DFT results

| formula | case | theory | remark | transition-state energy relative to the separated reactants [eV] |
|---|---|---|---|---|
| bare Cu(111) | reaction [C6H6N]* + HfCp2Me2 → Me* + [C6H6N]Hf(C5H5)2Me (HfCp2Me2 = bis(cyclopentadienyl)dimethylhafnium) at a full inhibitor layer of aniline (bound by aniline → C6H6N* + ½ H2; 5.4 per nm²), 1.48 nm² cell | r²SCAN+rVV10 | not checked against measurements; a higher saddle may lie on the way; a surface atom is drawn up, over an unknown barrier; an inhibitor lifts off the surface, over an unknown barrier; includes a rearrangement of the surface; the top may be a constrained point on the way into the layer | 1.71 |